First-principles data

Ru [No. 194], substitutional-interstitial Ni-O pair (Ni on the Ru site), supercell with 96 lattice sites by RPBE on rescaled r2SCAN geometries (remark: not checked against measurements; only an order of magnitude, with no vibrational entropy) => log₁₀ K_pair at 100 °C (dilute-limit equilibrium ratio of pair concentration to the product of isolated-solute concentrations, all per host atom) 8.4, log₁₀ K_pair at 400 °C (dilute-limit equilibrium ratio of pair concentration to the product of isolated-solute concentrations, all per host atom) 4.6
Al2Cu [No. 140], substitutional-interstitial Mn-O pair (Mn on the Cu site), θ phase, 96-atom host supercell by RPBE on rescaled r2SCAN geometries (remark: not checked against measurements; the functionals find different magnetic states; only an order of magnitude, with no vibrational entropy) => log₁₀ K_pair at 100 °C (dilute-limit equilibrium ratio of pair concentration to the product of isolated-solute concentrations, all per host atom) 2.5, log₁₀ K_pair at 400 °C (dilute-limit equilibrium ratio of pair concentration to the product of isolated-solute concentrations, all per host atom) 2.0
Co [No. 225], substitutional-interstitial Mn-N pair (Mn on the Co site), supercell with 108 lattice sites by RPBE on rescaled r2SCAN geometries (remark: not checked against measurements; the functionals find different magnetic states; only an order of magnitude, with no vibrational entropy) => log₁₀ K_pair at 100 °C (dilute-limit equilibrium ratio of pair concentration to the product of isolated-solute concentrations, all per host atom) 4.0, log₁₀ K_pair at 400 °C (dilute-limit equilibrium ratio of pair concentration to the product of isolated-solute concentrations, all per host atom) 2.6
Rh [Fm-3m], Cu-N pair (Cu on Rh's site and interstitial N), 108-site supercell by DFT-r2SCAN (remark: not checked against measurements; only an order of magnitude, with no vibrational entropy) => log₁₀ K_pair at 100 °C (dilute-limit equilibrium ratio of pair concentration to the product of isolated-solute concentrations, all per host atom) 3.5, log₁₀ K_pair at 400 °C (dilute-limit equilibrium ratio of pair concentration to the product of isolated-solute concentrations, all per host atom) 2.5
Mo [No. 229], interstitial nitrogen atom paired with a substitutional sulfur atom on the molybdenum site, supercell with 108 lattice sites by PBEsol on rescaled r2SCAN geometries (remark: not checked against measurements; the interaction reaches far, so further shells and periodic images may matter; only an order of magnitude, with no vibrational entropy) => log₁₀ K_pair at 100 °C (dilute-limit equilibrium ratio of pair concentration to the product of isolated-solute concentrations, all per host atom) 12.9, log₁₀ K_pair at 400 °C (dilute-limit equilibrium ratio of pair concentration to the product of isolated-solute concentrations, all per host atom) 7.0